Calculated properties

calcium palladium arsenide CaPd2As2 (I4/mmm), (100) facet, 6.5 Å film by DFT (PBE) => average nearest-neighbor distance ⟨dNN⟩ 2.606 Å, height difference between the highest and lowest nuclei in the film 4.787 Å, separation of the closest pair of atoms 2.464 Å
ThB6 (Pm-3m), (311) surface, 6.2 Å film by r2SCAN+D4 => density of states within about 0.2 eV of the Fermi energy 0.280 states/eV per atom